Relaxed structures from a DFT study of an Al vacancy near the interface of pseudomorphic Al0.5Ga0.5N on GaN(0001)

They can include metastable forms and reference structures, such as a clean host or a free molecule. Learned potentials proposed many of the starting structures, and made any amorphous part.

A periodic cell (Al39Ga120N160, charge -2, net moment 1 μB), relaxed in HSE06:
319
Lattice="12.7344 0 0 0 11.0283 0 0 0 25.6158" pbc="T T T"
N 0.001 1.84 0.721
N 3.18 1.838 0.679
N 6.368 1.841 0.716
N 9.548 1.839 0.671
N 1.589 4.595 0.678
N 4.777 4.597 0.717
N 7.956 4.595 0.668
N 11.143 4.597 0.715
N 3.184 7.355 0.723
N 6.365 7.352 0.672
N 9.551 7.354 0.715
N 12.732 7.353 0.676
N 1.593 10.112 0.722
N 4.772 10.109 0.678
N 7.96 10.111 0.72
N 11.14 10.109 0.676
Ga 1.595 0.923 1.343
Ga 4.771 0.918 1.327
Ga 7.963 0.924 1.337
Ga 11.136 0.918 1.326
Ga 0.002 3.68 1.34
Ga 3.179 3.675 1.327
Ga 6.372 3.68 1.337
Ga 9.544 3.675 1.323
Ga 1.585 6.432 1.329
Ga 4.781 6.436 1.339
Ga 7.954 6.43 1.322
Ga 11.145 6.436 1.337
Ga 3.187 9.194 1.343
Ga 6.362 9.187 1.326
Ga 9.555 9.193 1.338
Ga 12.728 9.189 1.328
N 1.594 0.921 3.298
N 4.774 0.92 3.288
N 7.96 0.922 3.293
N 11.14 0.919 3.286
N 0.002 3.679 3.295
N 3.182 3.677 3.288
N 6.369 3.679 3.293
N 9.549 3.677 3.283
N 1.59 6.434 3.288
N 4.777 6.436 3.295
N 7.957 6.433 3.283
N 11.144 6.436 3.293
N 3.185 9.193 3.298
N 6.365 9.19 3.286
N 9.553 9.193 3.293
N 12.733 9.191 3.288
Ga 3.185 1.84 3.932
Ga 6.367 1.84 3.927
Ga 9.552 1.841 3.929
Ga 12.733 1.839 3.928
Ga 1.593 4.597 3.931
Ga 4.776 4.596 3.928
Ga 7.96 4.597 3.928
Ga 11.141 4.596 3.926
Ga 0.001 7.354 3.931
Ga 3.183 7.353 3.928
Ga 6.369 7.354 3.929
Ga 9.55 7.353 3.925
Ga 1.591 10.111 3.931
Ga 4.777 10.111 3.931
Ga 7.958 10.11 3.924
Ga 11.143 10.111 3.93
N 0.001 1.84 5.882
N 3.184 1.84 5.886
N 6.367 1.84 5.882
N 9.553 1.84 5.881
N 1.593 4.598 5.884
N 4.777 4.596 5.882
N 7.96 4.597 5.88
N 11.144 4.596 5.878
N 0.002 7.355 5.883
N 3.183 7.355 5.882
N 6.369 7.355 5.881
N 9.551 7.354 5.878
N 1.592 10.112 5.886
N 4.776 10.112 5.884
N 7.96 10.11 5.877
N 11.144 10.111 5.883
Ga 1.591 0.922 6.531
Ga 4.776 0.921 6.527
Ga 7.96 0.919 6.524
Ga 11.144 0.921 6.527
Ga 0 3.678 6.527
Ga 3.185 3.679 6.527
Ga 6.371 3.679 6.528
Ga 9.552 3.678 6.526
Ga 1.592 6.436 6.528
Ga 4.776 6.436 6.523
Ga 7.961 6.435 6.526
Ga 11.143 6.435 6.523
Ga 0 9.192 6.529
Ga 3.184 9.193 6.529
Ga 6.37 9.193 6.526
Ga 9.551 9.192 6.526
N 1.593 0.923 8.484
N 4.775 0.921 8.476
N 7.96 0.916 8.47
N 11.147 0.92 8.472
N 0.003 3.677 8.475
N 3.184 3.678 8.476
N 6.372 3.68 8.479
N 9.553 3.678 8.47
N 1.593 6.436 8.477
N 4.773 6.437 8.47
N 7.961 6.436 8.47
N 11.146 6.436 8.468
N 0.002 9.193 8.478
N 3.184 9.193 8.482
N 6.369 9.195 8.472
N 9.552 9.194 8.473
Ga 3.187 1.843 9.126
Ga 6.372 1.836 9.118
Ga 9.553 1.84 9.123
Ga 12.731 1.842 9.131
Ga 1.592 4.598 9.125
Ga 4.776 4.601 9.117
Ga 7.971 4.603 9.135
Ga 11.143 4.598 9.126
Ga -0.001 7.354 9.125
Ga 3.184 7.354 9.127
Ga 6.371 7.355 9.122
Ga 9.553 7.354 9.126
Ga 1.59 10.112 9.128
Ga 4.781 10.112 9.126
Ga 7.961 10.108 9.131
Ga 11.142 10.113 9.127
N 3.19 1.847 11.077
N 6.371 1.833 11.065
N 9.552 1.827 11.051
N 12.732 1.842 11.081
N 1.599 4.6 11.071
N 4.774 4.603 11.064
N 7.975 4.604 11.075
N 11.151 4.604 11.056
N 0.008 7.357 11.071
N 3.181 7.356 11.079
N 6.359 7.359 11.05
N 9.562 7.354 11.056
N 1.591 10.115 11.081
N 4.779 10.117 11.072
N 7.958 10.102 11.08
N 11.149 10.112 11.07
Ga 1.592 0.93 11.718
Ga 4.782 0.924 11.728
Ga 7.972 0.92 11.714
Ga 11.132 0.923 11.739
Ga 3.188 3.686 11.728
Ga 6.396 3.692 11.667
Ga 12.726 3.688 11.727
Ga 1.589 6.435 11.725
Ga 4.788 6.442 11.711
Ga 11.138 6.431 11.717
Ga 3.188 9.198 11.713
Ga 6.369 9.18 11.738
Ga 9.556 9.179 11.728
Ga 12.729 9.191 11.726
Ga 9.559 3.672 11.783
Ga 7.962 6.442 11.783
N 6.135 3.542 13.57
N 9.729 3.519 13.623
N 7.91 6.664 13.624
N 1.63 0.943 13.668
N 4.734 0.905 13.692
N 8.002 0.925 13.664
N 11.152 0.857 13.694
N 0.075 3.703 13.667
N 3.153 3.674 13.692
N 1.568 6.422 13.69
N 4.799 6.472 13.664
N 11.181 6.453 13.661
N 3.207 9.216 13.665
N 6.303 9.224 13.694
N 9.611 9.233 13.668
N 12.721 9.162 13.69
Ga 6.397 1.789 14.316
Al 9.581 1.841 14.264
Al 3.185 1.853 14.273
Ga 12.73 1.855 14.274
Al 1.593 4.603 14.274
Ga 4.756 4.648 14.319
Ga 11.111 4.579 14.27
Ga 9.521 7.331 14.27
Al 12.726 7.341 14.27
Ga 3.185 7.365 14.286
Al 6.386 7.377 14.266
Ga 1.591 10.118 14.283
Al 4.761 10.123 14.277
Ga 7.973 10.093 14.275
Al 11.158 10.097 14.277
N 3.15 1.826 16.173
N 9.526 1.799 16.173
N 0.032 1.858 16.244
N 1.562 4.581 16.175
N 11.18 4.614 16.244
N 12.704 7.332 16.172
N 3.209 7.373 16.249
N 6.319 7.351 16.174
N 9.586 7.375 16.245
N 1.62 10.129 16.247
N 4.732 10.097 16.177
N 7.987 10.124 16.246
N 11.119 10.085 16.178
N 6.392 1.843 16.259
N 4.793 4.619 16.261
N 7.906 4.565 16.478
Al 1.593 0.927 16.801
Ga 4.763 0.916 16.815
Al 7.974 0.923 16.806
Ga 11.132 0.915 16.803
Ga 3.171 3.677 16.815
Al 6.379 3.683 16.831
Ga 9.516 3.682 16.761
Al 12.729 3.685 16.796
Ga 1.58 6.43 16.808
Al 4.789 6.445 16.812
Ga 7.947 6.402 16.763
Al 11.135 6.429 16.794
Al 3.186 9.196 16.807
Ga 6.359 9.185 16.804
Al 9.556 9.184 16.796
Ga 12.724 9.18 16.808
N 1.623 0.938 18.703
N 7.99 0.938 18.71
N 0.038 3.695 18.702
N 6.341 3.663 18.747
N 4.803 6.454 18.713
N 11.176 6.454 18.703
N 3.211 9.208 18.707
N 9.587 9.217 18.703
N 4.73 0.893 18.779
N 11.118 0.894 18.775
N 9.552 3.635 18.789
N 3.137 3.657 18.779
N 1.558 6.415 18.776
N 7.922 6.458 18.789
N 6.327 9.182 18.776
N 12.704 9.169 18.775
Al 7.95 4.591 19.21
Ga 0.004 1.846 19.327
Al 3.173 1.836 19.335
Ga 6.365 1.832 19.344
Al 9.551 1.837 19.33
Al 1.578 4.591 19.333
Ga 4.769 4.598 19.346
Ga 11.144 4.594 19.323
Al 12.722 7.345 19.33
Ga 3.188 7.355 19.334
Al 6.365 7.355 19.332
Ga 9.55 7.358 19.323
Ga 1.596 10.114 19.332
Al 4.764 10.105 19.334
Ga 7.966 10.113 19.327
Al 11.136 10.105 19.329
N 3.145 1.819 21.234
N 9.514 1.808 21.234
N 1.553 4.576 21.233
N 7.919 4.574 21.181
N 6.321 7.337 21.236
N 12.699 7.333 21.231
N 4.734 10.089 21.234
N 11.108 10.088 21.231
N 6.394 1.845 21.312
N 0.029 1.857 21.3
N 4.793 4.617 21.314
N 11.176 4.615 21.302
N 3.208 7.372 21.304
N 9.585 7.372 21.302
N 1.619 10.129 21.302
N 7.987 10.123 21.301
Al 6.378 3.683 21.834
Ga 9.527 3.676 21.825
Ga 7.947 6.415 21.825
Al 1.593 0.923 21.861
Ga 4.762 0.912 21.862
Al 7.963 0.918 21.861
Ga 11.13 0.913 21.855
Al -0.001 3.68 21.86
Ga 3.169 3.672 21.862
Ga 1.578 6.428 21.859
Al 4.776 6.439 21.863
Al 11.144 6.435 21.856
Al 3.185 9.194 21.863
Ga 6.356 9.184 21.857
Al 9.554 9.19 21.858
Ga 12.722 9.184 21.857
N 6.402 3.698 23.747
N 1.625 0.94 23.761
N 4.737 0.899 23.826
N 7.993 0.938 23.761
N 11.109 0.899 23.822
N 0.034 3.696 23.761
N 3.146 3.656 23.826
N 9.513 3.658 23.807
N 1.556 6.414 23.824
N 7.923 6.412 23.807
N 4.806 6.456 23.763
N 11.178 6.455 23.759
N 3.216 9.211 23.762
N 6.331 9.173 23.823
N 9.585 9.212 23.759
N 12.699 9.171 23.823
Ga 0.003 1.842 24.381
Al 3.178 1.836 24.394
Ga 6.372 1.845 24.374
Al 9.546 1.84 24.382
Al 1.586 4.594 24.392
Ga 4.782 4.598 24.375
Al 7.955 4.594 24.378
Ga 11.142 4.597 24.372
Al 6.365 7.349 24.383
Ga 3.187 7.356 24.384
Ga 9.551 7.353 24.371
Al 12.728 7.35 24.391
Ga 1.595 10.113 24.383
Al 4.771 10.108 24.393
Ga 7.963 10.113 24.381
Al 11.137 10.108 24.39

A periodic cell (Al39Ga120N160, charge -3), relaxed in HSE06:
319
Lattice="12.7344 0 0 0 11.0283 0 0 0 25.6158" pbc="T T T"
N 0.002 1.84 0.72
N 3.18 1.837 0.676
N 6.368 1.842 0.71
N 9.548 1.839 0.665
N 1.589 4.595 0.676
N 4.777 4.596 0.71
N 7.956 4.595 0.659
N 11.142 4.596 0.71
N 3.184 7.355 0.721
N 6.366 7.351 0.665
N 9.55 7.353 0.709
N 12.732 7.353 0.676
N 1.593 10.112 0.721
N 4.772 10.109 0.675
N 7.96 10.111 0.718
N 11.14 10.109 0.675
Ga 1.595 0.923 1.342
Ga 4.772 0.918 1.323
Ga 7.963 0.925 1.332
Ga 11.134 0.918 1.323
Ga 0.001 3.681 1.337
Ga 3.18 3.675 1.323
Ga 6.373 3.681 1.331
Ga 9.543 3.675 1.317
Ga 1.586 6.431 1.327
Ga 4.782 6.436 1.333
Ga 7.953 6.429 1.317
Ga 11.144 6.436 1.333
Ga 3.188 9.194 1.342
Ga 6.362 9.186 1.322
Ga 9.554 9.191 1.335
Ga 12.728 9.189 1.328
N 1.593 0.921 3.296
N 4.774 0.92 3.284
N 7.96 0.922 3.288
N 11.14 0.919 3.283
N 0.001 3.679 3.292
N 3.182 3.676 3.284
N 6.369 3.679 3.287
N 9.548 3.676 3.278
N 1.589 6.434 3.286
N 4.777 6.435 3.289
N 7.957 6.433 3.278
N 11.144 6.435 3.289
N 3.185 9.193 3.295
N 6.364 9.19 3.282
N 9.553 9.192 3.29
N 12.732 9.191 3.287
Ga 3.185 1.84 3.932
Ga 6.367 1.84 3.926
Ga 9.55 1.841 3.929
Ga 12.732 1.839 3.929
Ga 1.593 4.596 3.931
Ga 4.776 4.596 3.926
Ga 7.96 4.597 3.928
Ga 11.14 4.596 3.926
Ga 0 7.354 3.931
Ga 3.183 7.353 3.928
Ga 6.369 7.353 3.929
Ga 9.548 7.352 3.925
Ga 1.591 10.11 3.932
Ga 4.777 10.112 3.932
Ga 7.958 10.11 3.924
Ga 11.142 10.111 3.931
N 0.001 1.839 5.88
N 3.184 1.84 5.883
N 6.367 1.84 5.877
N 9.552 1.84 5.878
N 1.593 4.597 5.882
N 4.776 4.596 5.877
N 7.96 4.597 5.875
N 11.142 4.596 5.877
N 0.001 7.355 5.881
N 3.183 7.355 5.88
N 6.369 7.354 5.878
N 9.55 7.354 5.876
N 1.592 10.112 5.885
N 4.776 10.112 5.882
N 7.959 10.11 5.875
N 11.143 10.111 5.881
Ga 1.592 0.923 6.535
Ga 4.777 0.922 6.532
Ga 7.959 0.919 6.528
Ga 11.142 0.922 6.531
Ga -0.001 3.678 6.531
Ga 3.186 3.679 6.531
Ga 6.37 3.679 6.533
Ga 9.549 3.679 6.532
Ga 1.593 6.435 6.531
Ga 4.776 6.434 6.528
Ga 7.96 6.433 6.532
Ga 11.141 6.434 6.527
Ga 0 9.192 6.532
Ga 3.185 9.192 6.533
Ga 6.369 9.192 6.53
Ga 9.549 9.191 6.529
N 1.593 0.923 8.484
N 4.775 0.922 8.474
N 7.959 0.917 8.47
N 11.145 0.921 8.473
N 0.002 3.677 8.475
N 3.185 3.678 8.474
N 6.37 3.679 8.474
N 9.55 3.678 8.47
N 1.593 6.435 8.476
N 4.774 6.436 8.469
N 7.96 6.433 8.47
N 11.145 6.436 8.468
N 0.001 9.193 8.478
N 3.184 9.193 8.481
N 6.368 9.194 8.472
N 9.55 9.193 8.474
Ga 3.19 1.844 9.135
Ga 6.371 1.841 9.136
Ga 9.549 1.842 9.132
Ga 12.73 1.842 9.137
Ga 1.595 4.596 9.132
Ga 4.78 4.597 9.135
Ga 11.138 4.597 9.134
Ga -0.001 7.352 9.129
Ga 3.187 7.352 9.133
Ga 6.37 7.353 9.131
Ga 9.549 7.351 9.134
Ga 1.591 10.112 9.134
Ga 4.781 10.114 9.133
Ga 7.958 10.11 9.137
Ga 11.14 10.113 9.132
Ga 7.963 4.598 9.156
N 3.19 1.846 11.078
N 6.371 1.829 11.064
N 9.55 1.829 11.056
N 12.731 1.842 11.083
N 1.597 4.599 11.072
N 4.771 4.604 11.063
N 7.966 4.6 11.079
N 11.147 4.604 11.061
N 0.008 7.358 11.072
N 3.179 7.356 11.079
N 6.36 7.356 11.055
N 9.56 7.353 11.061
N 1.591 10.115 11.083
N 4.777 10.115 11.073
N 7.957 10.1 11.081
N 11.148 10.113 11.072
Ga 1.596 0.932 11.723
Ga 4.788 0.929 11.748
Ga 7.963 0.923 11.724
Ga 11.128 0.927 11.743
Ga 3.198 3.687 11.747
Ga 12.726 3.689 11.732
Ga 1.591 6.432 11.729
Ga 4.789 6.432 11.72
Ga 11.137 6.431 11.719
Ga 3.191 9.196 11.72
Ga 6.367 9.177 11.743
Ga 9.552 9.179 11.732
Ga 12.729 9.192 11.729
Ga 6.385 3.684 11.783
Ga 9.541 3.679 11.798
Ga 7.958 6.425 11.798
N 9.744 3.523 13.635
N 6.216 3.586 13.622
N 7.924 6.68 13.634
N 1.623 0.94 13.672
N 4.714 0.876 13.697
N 7.995 0.925 13.668
N 11.151 0.861 13.696
N 0.072 3.706 13.669
N 3.123 3.671 13.698
N 1.564 6.422 13.692
N 4.798 6.463 13.667
N 11.186 6.459 13.663
N 3.202 9.203 13.67
N 6.301 9.218 13.697
N 9.613 9.244 13.671
N 12.719 9.163 13.692
Al 9.568 1.844 14.259
Al 3.189 1.855 14.265
Ga 6.377 1.869 14.278
Ga 12.728 1.859 14.273
Al 1.596 4.599 14.274
Ga 4.816 4.588 14.28
Ga 11.12 4.582 14.268
Ga 3.193 7.348 14.284
Ga 9.529 7.346 14.268
Al 12.73 7.344 14.27
Al 6.384 7.366 14.261
Ga 1.594 10.117 14.282
Al 4.756 10.119 14.276
Ga 7.963 10.104 14.272
Al 11.159 10.103 14.276
N 3.148 1.825 16.174
N 9.526 1.799 16.172
N 0.031 1.86 16.247
N 1.561 4.584 16.178
N 11.189 4.62 16.245
N 12.707 7.335 16.175
N 6.32 7.35 16.173
N 9.595 7.383 16.246
N 1.62 10.129 16.25
N 4.73 10.092 16.18
N 7.988 10.123 16.248
N 11.123 10.088 16.179
N 6.391 1.841 16.256
N 4.793 4.618 16.257
N 3.209 7.371 16.252
Al 1.596 0.929 16.797
Ga 4.768 0.917 16.802
Al 7.964 0.927 16.797
Ga 11.134 0.915 16.802
Al 0.003 3.687 16.797
Ga 3.178 3.68 16.803
Al 6.359 3.671 16.821
Ga 9.555 3.666 16.777
N 7.93 4.58 16.757
Ga 1.583 6.429 16.806
Al 4.789 6.434 16.802
Ga 7.953 6.444 16.777
Al 11.139 6.433 16.796
Al 3.186 9.192 16.804
Ga 6.355 9.187 16.8
Al 9.558 9.192 16.796
Ga 12.726 9.182 16.806
N 1.622 0.936 18.703
N 7.991 0.938 18.708
N 6.303 3.641 18.749
N 0.043 3.695 18.704
N 4.804 6.455 18.712
N 11.178 6.455 18.706
N 3.208 9.206 18.708
N 9.592 9.225 18.704
N 4.723 0.887 18.777
N 11.124 0.888 18.776
N 9.593 3.612 18.8
N 3.13 3.656 18.777
N 1.558 6.415 18.778
N 7.924 6.505 18.8
N 6.323 9.189 18.777
N 12.706 9.168 18.778
Al 7.949 4.591 19.027
Ga 0.005 1.846 19.323
Al 3.173 1.837 19.327
Ga 6.359 1.825 19.338
Al 9.556 1.828 19.333
Al 1.581 4.59 19.33
Ga 4.761 4.596 19.341
Ga 11.153 4.594 19.329
Al 12.724 7.345 19.329
Ga 3.19 7.353 19.329
Al 6.36 7.365 19.335
Ga 9.554 7.367 19.328
Ga 1.597 10.114 19.328
Al 4.76 10.107 19.33
Ga 7.965 10.115 19.321
Al 11.14 10.105 19.329
N 7.919 4.573 21.135
N 3.144 1.819 21.232
N 9.515 1.802 21.238
N 1.553 4.576 21.234
N 6.316 7.34 21.239
N 12.7 7.334 21.232
N 4.733 10.088 21.234
N 11.109 10.088 21.233
N 6.393 1.84 21.312
N 0.03 1.857 21.301
N 4.789 4.619 21.313
N 11.18 4.618 21.307
N 3.206 7.372 21.304
N 9.589 7.375 21.306
N 1.619 10.129 21.302
N 7.987 10.121 21.3
Al 6.388 3.689 21.803
Ga 9.513 3.684 21.794
Ga 7.947 6.399 21.794
Al 1.593 0.924 21.857
Ga 4.762 0.913 21.856
Al 7.962 0.916 21.856
Ga 11.131 0.914 21.854
Al -0.001 3.68 21.858
Ga 3.17 3.672 21.857
Ga 1.579 6.427 21.855
Al 4.775 6.438 21.859
Al 11.145 6.436 21.855
Al 3.185 9.194 21.859
Ga 6.356 9.184 21.853
Al 9.553 9.19 21.856
Ga 12.722 9.184 21.855
N 6.404 3.699 23.731
N 1.625 0.939 23.76
N 4.737 0.899 23.824
N 7.993 0.937 23.759
N 11.11 0.899 23.823
N 0.035 3.695 23.761
N 3.146 3.655 23.825
N 9.512 3.658 23.795
N 1.556 6.414 23.824
N 7.923 6.411 23.794
N 4.805 6.456 23.761
N 11.179 6.455 23.759
N 3.216 9.211 23.761
N 6.331 9.174 23.822
N 9.585 9.213 23.759
N 12.7 9.171 23.823
Ga 0.003 1.842 24.379
Al 3.178 1.837 24.39
Ga 6.372 1.849 24.363
Al 9.546 1.843 24.373
Al 1.586 4.593 24.389
Ga 4.786 4.596 24.364
Al 7.955 4.595 24.364
Ga 11.138 4.595 24.362
Al 6.368 7.348 24.373
Ga 3.187 7.355 24.38
Ga 9.547 7.351 24.361
Al 12.728 7.35 24.389
Ga 1.595 10.113 24.38
Al 4.771 10.108 24.389
Ga 7.963 10.113 24.377
Al 11.137 10.108 24.388

A periodic cell (Al39Ga120N160, charge +4, net moment 1 μB), relaxed in HSE06:
319
Lattice="12.7344 0 0 0 11.0283 0 0 0 25.6158" pbc="T T T"
N 0.004 1.844 0.737
N 3.185 1.842 0.694
N 6.372 1.846 0.739
N 9.55 1.843 0.693
N 1.593 4.598 0.693
N 4.781 4.6 0.74
N 7.958 4.598 0.696
N 11.145 4.6 0.738
N 0 7.355 0.693
N 3.189 7.357 0.738
N 6.368 7.354 0.695
N 9.553 7.357 0.739
N 1.596 10.115 0.738
N 4.776 10.115 0.694
N 7.963 10.117 0.739
N 11.142 10.113 0.694
Ga 4.772 0.922 1.345
Ga 11.139 0.921 1.342
Ga 3.18 3.678 1.345
Ga 9.547 3.678 1.346
Ga 1.588 6.435 1.342
Ga 7.956 6.434 1.347
Ga 6.364 9.193 1.341
Ga 12.73 9.192 1.343
Ga 1.598 0.927 1.355
Ga 7.965 0.928 1.359
Ga 0.006 3.683 1.355
Ga 6.374 3.684 1.362
Ga 4.782 6.44 1.359
Ga 11.149 6.441 1.356
Ga 3.19 9.198 1.355
Ga 9.558 9.199 1.356
N 1.588 0.927 3.313
N 4.771 0.926 3.31
N 7.955 0.928 3.318
N 11.136 0.925 3.305
N 3.178 3.683 3.31
N 6.365 3.683 3.324
N 9.543 3.682 3.311
N 12.731 3.683 3.312
N 1.584 6.438 3.304
N 4.772 6.439 3.318
N 7.954 6.437 3.311
N 11.14 6.44 3.313
N 3.18 9.198 3.311
N 6.362 9.196 3.304
N 9.549 9.198 3.313
N 12.728 9.195 3.305
Ga 3.177 1.844 3.928
Ga 6.362 1.844 3.933
Ga 9.55 1.844 3.93
Ga 12.728 1.845 3.928
Ga 1.584 4.603 3.929
Ga 4.769 4.6 3.931
Ga 7.955 4.602 3.937
Ga 11.138 4.602 3.926
Ga 3.174 7.359 3.923
Ga 6.363 7.361 3.927
Ga 9.549 7.359 3.926
Ga 12.73 7.36 3.93
Ga 1.585 10.115 3.925
Ga 4.77 10.115 3.926
Ga 7.955 10.114 3.924
Ga 11.14 10.117 3.93
N 3.17 1.845 5.897
N 6.358 1.847 5.917
N 9.544 1.846 5.901
N 12.722 1.848 5.899
N 1.575 4.603 5.899
N 4.764 4.6 5.915
N 7.947 4.602 5.919
N 11.132 4.602 5.897
N 3.168 7.361 5.892
N 6.357 7.364 5.897
N 9.545 7.36 5.897
N 12.722 7.359 5.898
N 1.579 10.117 5.894
N 4.764 10.116 5.895
N 7.951 10.117 5.895
N 11.135 10.12 5.898
Ga 1.575 0.924 6.507
Ga 4.756 0.922 6.498
Ga 7.959 0.922 6.503
Ga 11.135 0.926 6.514
Ga 3.159 3.68 6.499
Ga 6.355 3.684 6.511
Ga 9.55 3.68 6.504
Ga 12.719 3.683 6.514
Ga 1.577 6.441 6.508
Ga 11.135 6.438 6.511
Ga 4.759 6.451 6.493
Ga 7.951 6.453 6.498
Ga 3.168 9.199 6.503
Ga 6.357 9.204 6.501
Ga 9.545 9.2 6.504
Ga 12.724 9.197 6.508
N 1.572 0.928 8.483
N 4.749 0.922 8.479
N 7.959 0.921 8.492
N 11.126 0.932 8.492
N 3.148 3.681 8.481
N 9.543 3.68 8.489
N 12.707 3.685 8.497
N 1.572 6.44 8.483
N 11.129 6.431 8.493
N 4.752 6.457 8.475
N 7.947 6.46 8.48
N 3.163 9.201 8.48
N 6.353 9.207 8.476
N 9.543 9.202 8.481
N 12.719 9.196 8.481
N 6.349 3.687 8.559
Ga 6.351 1.796 9.038
Ga 4.708 4.63 9.032
Ga 7.984 4.634 9.033
Ga 3.157 1.842 9.085
Ga 9.545 1.848 9.104
Ga 12.719 1.846 9.099
Ga 1.557 4.608 9.093
Ga 11.123 4.601 9.115
Ga 3.151 7.369 9.086
Ga 6.346 7.374 9.07
Ga 9.552 7.371 9.083
Ga 12.718 7.362 9.094
Ga 1.57 10.118 9.091
Ga 4.753 10.109 9.083
Ga 7.951 10.105 9.088
Ga 11.135 10.12 9.091
N 6.338 7.372 11.047
N 3.166 1.848 11.067
N 6.352 1.825 11.087
N 12.716 1.848 11.077
N 9.531 1.864 11.107
N 1.556 4.603 11.073
N 4.724 4.616 11.078
N 7.943 4.631 11.084
N 11.081 4.588 11.126
N 3.155 7.359 11.068
N 9.544 7.365 11.059
N 12.713 7.357 11.071
N 1.569 10.119 11.067
N 4.757 10.12 11.062
N 7.944 10.11 11.073
N 11.134 10.125 11.065
Ga 6.338 3.69 11.209
Ga 4.752 6.469 11.65
Ga 7.938 6.479 11.633
Ga 1.569 0.923 11.682
Ga 4.736 0.917 11.666
Ga 7.961 0.908 11.667
Ga 11.138 0.924 11.69
Ga 3.131 3.674 11.665
Ga 9.484 3.686 11.717
Ga 12.699 3.678 11.688
Ga 1.564 6.441 11.688
Ga 11.128 6.443 11.685
Ga 3.156 9.202 11.664
Ga 6.343 9.207 11.676
Ga 9.553 9.203 11.668
Ga 12.719 9.195 11.689
N 1.616 0.949 13.65
N 8.002 0.905 13.646
N 4.789 6.476 13.631
N 7.925 6.757 13.572
N 3.186 9.219 13.633
N 9.605 9.23 13.641
N 4.724 0.908 13.659
N 11.12 0.907 13.672
N 3.115 3.659 13.658
N 12.706 3.691 13.66
N 1.549 6.411 13.674
N 11.165 6.445 13.662
N 6.308 9.207 13.669
N 12.705 9.172 13.669
N 9.391 3.665 13.854
Al 4.724 10.085 14.248
Al 9.571 1.718 14.309
Ga 0.003 1.839 14.284
Al 3.158 1.837 14.267
Al 1.517 4.601 14.255
Ga 11.165 4.641 14.339
Al 0 7.363 14.26
Ga 3.12 7.404 14.269
Al 6.302 7.413 14.262
Ga 9.615 7.398 14.272
Ga 7.98 10.041 14.269
Ga 1.573 10.125 14.271
Al 11.171 10.112 14.254
Ga 6.372 1.46 14.365
Ga 4.432 4.795 14.354
N 8.166 3.947 14.456
N 8.092 4.127 15.702
N 1.588 4.574 16.144
N 6.337 7.336 16.145
N 4.736 10.09 16.14
N 11.145 10.082 16.146
N 9.561 1.749 16.174
N 3.161 1.818 16.151
N 6.398 1.802 16.211
N 0.049 1.855 16.234
N 4.836 4.609 16.179
N 12.717 7.328 16.154
N 3.23 7.36 16.218
N 9.615 7.381 16.223
N 1.633 10.122 16.225
N 7.999 10.107 16.224
N 11.228 4.62 16.261
Al 6.338 3.61 16.725
Al 1.604 0.91 16.815
Ga 4.724 0.888 16.844
Al 8.007 0.886 16.842
Ga 11.197 0.876 16.839
Ga 3.156 3.642 16.837
Ga 9.714 3.576 16.823
Al 0.057 3.668 16.829
Ga 1.593 6.426 16.821
Al 11.189 6.441 16.84
Al 4.787 6.454 16.832
Ga 0.018 9.174 16.822
Al 3.184 9.187 16.815
Ga 6.339 9.239 16.828
Al 9.606 9.235 16.818
Ga 7.971 6.781 16.909
N 6.448 3.706 18.587
N 1.646 0.938 18.694
N 8.008 0.932 18.699
N 0.06 3.694 18.702
N 9.536 3.657 18.725
N 4.826 6.449 18.69
N 7.944 6.42 18.744
N 11.195 6.456 18.707
N 3.235 9.208 18.692
N 9.601 9.21 18.693
N 4.761 0.903 18.765
N 11.133 0.897 18.771
N 3.181 3.659 18.758
N 1.578 6.413 18.76
N 6.347 9.169 18.758
N 12.72 9.17 18.765
Ga 6.397 1.844 19.344
Ga 4.812 4.598 19.342
Al 7.976 4.583 19.325
Ga 0.033 1.84 19.368
Al 3.188 1.832 19.362
Al 9.566 1.823 19.356
Al 1.606 4.596 19.362
Ga 11.183 4.604 19.363
Al 0.019 7.353 19.362
Ga 3.198 7.36 19.363
Al 6.35 7.356 19.373
Ga 9.611 7.371 19.386
Ga 1.615 10.115 19.361
Al 4.776 10.104 19.364
Ga 7.984 10.107 19.371
Al 11.161 10.104 19.365
N 3.162 1.82 21.233
N 9.529 1.823 21.225
N 1.575 4.576 21.234
N 7.936 4.577 21.197
N 6.346 7.333 21.233
N 12.714 7.332 21.236
N 4.755 10.091 21.234
N 11.118 10.088 21.237
N 0.044 1.856 21.305
N 6.412 1.867 21.279
N 4.83 4.611 21.278
N 11.184 4.612 21.297
N 3.229 7.37 21.299
N 9.591 7.371 21.307
N 1.636 10.128 21.301
N 8 10.128 21.303
Al 1.611 0.923 21.892
Ga 4.778 0.918 21.887
Al 7.977 0.928 21.884
Ga 11.146 0.915 21.891
Al 0.021 3.679 21.89
Ga 3.189 3.671 21.887
Al 6.39 3.683 21.884
Ga 9.551 3.672 21.886
Ga 1.595 6.428 21.893
Al 4.792 6.435 21.887
Ga 7.96 6.424 21.891
Al 11.166 6.436 21.893
Ga 0.003 9.185 21.893
Al 3.201 9.195 21.891
Ga 6.367 9.188 21.897
Al 9.569 9.199 21.897
N 1.636 0.943 23.773
N 4.753 0.905 23.829
N 8 0.944 23.765
N 11.115 0.904 23.832
N 0.043 3.701 23.771
N 3.162 3.661 23.829
N 6.413 3.701 23.764
N 9.522 3.662 23.827
N 1.567 6.417 23.834
N 7.933 6.413 23.829
N 4.819 6.453 23.767
N 11.185 6.456 23.773
N 3.227 9.213 23.772
N 6.341 9.173 23.835
N 9.592 9.213 23.775
N 12.708 9.174 23.834
Ga 0.013 1.845 24.409
Al 3.188 1.84 24.416
Ga 6.381 1.847 24.41
Al 9.553 1.84 24.416
Al 1.596 4.596 24.416
Ga 4.791 4.601 24.411
Al 7.962 4.595 24.42
Ga 11.156 4.601 24.41
Al 0.004 7.354 24.418
Ga 3.198 7.358 24.41
Al 6.37 7.351 24.418
Ga 9.564 7.358 24.411
Ga 1.605 10.116 24.41
Al 4.778 10.112 24.417
Ga 7.972 10.118 24.411
Al 11.146 10.111 24.418
